DFT results

Task: estimate the DFT-r2SCAN result for the (11-20) surface of Li2MoO4 (R-3) (ending in O over 2 O).
Answer: calculated gap at face 4.26 eV

Q: What does r²SCAN with HSE06 band edges give for O vacancy in LaBiCu2O2Se2 (P4mm) (in the growth that favours it most) (remark: further charges may be stable)?
A: The formation energy with Fermi level in mid gap is 1.90 eV.

Task: estimate the DFT-HSE06 result for Sn2TeS3 (C2/m).
Answer: calculated layer band gap 1.27 eV

Task: estimate the r²SCAN+rVV10 result for the (101̄4) GeSbTe₃ surface (R3̄) (terminated by Te over Te, Sb and Ge).
Answer: tensile surface stress averaged over directions 0.3 N/m

Task: estimate the DFT-r2SCAN result for the (110) In₂Cu₂O₅ surface (Pna2₁) (terminated by O over Cu, InO (out of In₂O) and InO₃, from the bulk band edges).
Answer: electron affinity 4.29 eV

Q: What does r²SCAN with HSE06 band edges give for Te vacancy in Cu2TiTe3 (C2/m) (site 4i at 0.42 0 0.64) (remark: further charges may be stable)?
A: The unpaired electrons (charge +1) is 1.

Q: What does DFT-HSE06 give for the (112̄0) ordered CdSe₀.₂₅S₀.₇₅ surface (R3m) (terminated by Cd₄SeS₃ over Cd₄SeS₃, from the bulk band edges)?
A: The ionization energy is 6.33 eV.

Q: What does r²SCAN+rVV10 with HSE06 band edges give for an interstitial H atom in CaGa₂Se₄ (calcium selenogallate) (I422) (growth conditions giving the lowest defect formation energy)?
A: The formation energy with Fermi level at valence band top (charge +1) is 0.39 eV, the formation energy with Fermi level at valence band top (charge -1) is 3.79 eV and the formation energy with Fermi level at valence band top (charge -2) is 7.12 eV.

Q: What does r²SCAN+rVV10 give for the (111) ordered Y₂AsTe₀.₅Se₀.₅ surface (P2/m) (terminated by Y₄As₂TeSe over Y₄As₂TeSe)?
A: The work function is 2.96 eV.

Task: estimate the DFT-r2SCAN result for the complex formed by a Li-for-Zn substitution and an interstitial F atom in InGaZnO₄ (IGZO) (P2/m) (ordered alloy phase) (remark: Li_Zn–F_i can rearrange into a lower defect; F_i can rearrange into a lower defect).
Answer: binding energy (positive if they attract) (Li_Zn(-1) + F_i(0) → Li_Zn–F_i(-1)) 0.21 eV and binding energy (positive if they attract) (Li_Zn(-1) + F_i(-1) → Li_Zn–F_i(-2)) -0.31 eV

Q: What does r²SCAN with HSE06 band edges give for Cl on Se's site in RuPSe (P21/c)?
A: The zero phonon line (hole capture at charge 0) is 0.45 eV, the relaxation energy (hole capture at charge 0) is 0.17 eV, the mean phonon energy (hole capture at charge 0) is 30 meV, the lower bound on the Huang Rhys factor (hole capture at charge 0) is 5.7, the classical barrier to nonradiative capture (hole capture at charge 0) is 0.12 eV and the emission peak if radiative (hole capture at charge 0) is 0.28 eV.

Task: estimate the r²SCAN+rVV10 with HSE06 band edges result for Sn on Sb's site in Cs3Al2Sb3 (P21/m) (site 2e at 0.32 0.25 0.46, in the growth that favours it most).
Answer: formation energy with Fermi level at valence band top (charge +1) 0.34 eV, formation energy with Fermi level at valence band top (charge 0) 0.71 eV and formation energy with Fermi level at valence band top (charge -1) 1.20 eV

Task: estimate the DFT-r2SCAN result for the (011̄5) Ru₃Zr₂Sb₂ surface (R3m) (terminated by Ru over Zr and Ru and, on the other side, terminated by Sb over Ru).
Answer: mean surface energy 2.00 J/m² and mean tensile surface stress averaged over directions 1.4 N/m

Task: estimate the r²SCAN+rVV10 with HSE06 band edges result for a missing Br atom in C₂₁H₁₄BrClN₂ (P1̄).
Answer: transition level above valence band (0/-1) 3.17 eV and transition level below conduction band (0/-1) 0.84 eV

Q: What does DFT-r2SCAN give for the (001) Ni₂BaSi surface (Pmmn) (terminated by Ba over Ni₂Si)?
A: The surface energy is 0.54 J/m2.

Q: What does DFT-HSE06 give for a missing P atom in BaP₈ (P1̄) (Wyckoff position 2i (0.1, 0.38, 0.67)) (remark: further charges may be stable)?
A: The transition level above valence band (+1/-1) is 0.57 eV and the transition level below conduction band (+1/-1) is 0.88 eV.